Q: What does rev-vdW-DF2 give for a 6-atom rhenium cluster supported on β-Si3N4(10-10) bearing 4.5 NH2 and 4.5 NH per square nanometre (most stable configuration found, no reaction with the surface) (remark: the same calculation in r2SCAN+rVV10 missed its lab check; may include a change of the surface itself; rests on an intact structure that is metastable against reacting with the surface)?
A: The energy required to detach a single atom from the cluster onto the bare surface as an isolated adatom is 7.13 eV, the ΔE of fission into supported clusters of size 4 and 2 is 7.26 eV and the ΔE of fission into supported clusters of size 3 and 3 is 8.56 eV.